Calculated properties

CdPd3O4 in Pm-3n, neutral Cd interstitial, 32-atom cell, from the pure elements / r2SCAN (remark: doubtful) / E_form 4.57 eV
rhombohedral Y2Pt6P in No. 166, (0001) facet, 22.7 Å film / HSE03 / calculated band gap Eg 0.00 eV
Mg5YPt in Cmcm, Zn substituting for Pt, 1 in 6 / r2SCAN / substitution energy 2.20 eV
RuCo2PtAl4, (11-20) film, about 8 Å thick ({110} on the underlying cubic axes), with Ga for the outermost Al / HSE06 / work function Φ 4.80 eV
orthorhombic NbNiB2 in No. 62, (001) facet, 8.1 Å film / PBEsol / work function Φ 4.84 eV
cubic CaZrF6, (001) facet, 8.5 Å film / PBEsol / calculated band gap Eg 6.83 eV
tetragonal ordered In0.4Al0.6N in No. 119, neutral interstitial O atom (O_i), 50-atom cell, from the pure elements / PBEsol / E_form 0.45 eV
rhombohedral Mg3Y4Bi in No. 166, (11-20) facet, 10.6 Å film / HSE06 / calculated band gap Eg 0.00 eV
cubic ThPt4Ge12 in No. 204, substitutional Ag on the Pt site (AgPt), 1 in 8 / optB88-vdW (remark: doubtful: it includes the strain energy of another functional's geometry) / substitution energy 1.85 eV
triclinic V9Te8 in No. 1, substitutional Nb on the vanadium site (Nb_V) (site 1 of 9), 1 in 18 / LDA / density of states N(E) averaged over approximately EF ± 0.4 eV 0.712 states/eV per atom
cubic Rb2PtH6 in No. 225, substitutional Cs on the Rb site (CsRb), 1 in 16 / MS-B86bl (remark: doubtful: it includes the strain energy of another functional's geometry) / substitution energy 0.04 eV
Ca3Zn in Pnma, (010) surface, 5.0 Å film / r2SCAN / average nearest-neighbor distance ⟨dNN⟩ 3.006 angstrom / distance between the top and bottom atomic planes of the slab 3.516 angstrom / closest atom–atom distance 2.968 angstrom
orthorhombic Ti2Ru3Ir3Al4 in No. 44 / r2SCAN / length of lattice vector a 4.243 angstrom / cell parameter along the b axis 4.267 angstrom / c 18.18 angstrom
tetragonal YZr3Cu2 in No. 99 / PET-OMat-S (machine-learned potential) / second-order elastic constant C44 46.51 GPa / VRH Poisson's ratio 0.325 / longitudinal acoustic velocity (polycrystalline average) 4.474 km s⁻¹ / transverse elastic wave velocity in the polycrystal 2.278 km s⁻¹ / Debye temperature ΘD from the average sound velocity 277.6 K
orthorhombic TaNbNi in No. 69, (110) facet, 4.2 Å film / PBEsol / density of states N(E) averaged over approximately EF ± 0.2 eV 1.304 states/eV per atom
cubic GdV4Mn3O12 in No. 204, substitutional Co on the Mn site (Co_Mn), 1 in 6 / r2SCAN / density of states N(E) averaged over approximately EF ± 0.4 eV 0.364 states/eV per atom / spin polarization around the Fermi energy 96.52 % / cell spin magnetic moment 52 Bohr magnetons / maximum atom-resolved spin moment 7.013 Bohr magnetons